Crystal	Case	Theory	Remark	Result
H-covered Si(001)-2×1	reaction SnCl4(g) + H* → SnCl3* + HCl(g) (exchange with a surface group; the two bonds swap partners) at a surface Si atom, 2.36 nm² cell	r²SCAN+rVV10	other bonds change too	change in activation energy on including ZPE, with the adsorbed state as the initial state -0.09 eV; ZPE correction to the transition state energy, referenced to the separated reactants -0.08 eV; zero-point vibrational energy (ZPVE) correction to the reaction energy between separated reactants and separated products -0.04 eV
amorphous SiO2 with 4.1 OH/nm²	reaction O-H* + O-W(NtBu)2(NMe2)* → (O)2W(NtBu)2* + HNMe2 (later ligand exchange; following O-H* + W(NtBu)2(NMe2)2 → O-W(NtBu)2(NMe2)* + HNMe2; the grafted W is bonded to one O of the surface), surface supercell of 1.45 nm²	r²SCAN+rVV10	one patch of a glass that a learned potential made	zero-point correction to the activation barrier -0.01 eV
Cl-terminated Si0.5Ge0.5(001)-(2×1), pseudomorphically strained to Si (−2.0%)	reaction SiH4(g) + Cl* → H* + SiH3Cl(g) (exchange with a surface group; the two bonds swap partners) at a surface Si atom, surface supercell of 2.36 nm²	r²SCAN+rVV10	one random arrangement of the alloy	change in activation energy on including ZPE, with the adsorbed state as the initial state 0.00 eV; ZPE correction to the transition state energy, referenced to the separated reactants 0.03 eV; ZPE shift of the initial-state adsorption energy (before reaction) 0.03 eV; zero-point vibrational energy (ZPVE) correction to the reaction energy between separated reactants and separated products 0.03 eV